DFT results

With rev-vdW-DF2 on r2SCAN+rVV10 geometries, we obtain for Li adatom on free-standing graphene with a divacancy (remark: the same calculation in r2SCAN+rVV10 missed its lab check) a binding energy (at its deepest site, against the free atom, positive if bound) of 2.30 eV, an energy relative to the free atom (at the transition state for passing through) of -0.88 eV, an energy relative to an adatom on the pristine sheet (at its deepest site) of -0.99 eV and an energy relative to an adatom on the pristine sheet (at the transition state for passing through) of 0.43 eV. With ωB97M-V//ωB97X-D3(BJ), we obtain for the gas-phase dissociation TaCl4(NSi2H6)⁺ → TaCl4 + NSi2H6⁺ (rearranged) (remark: not checked against measurements) a dissociation energy at 0 K of 0.20 eV.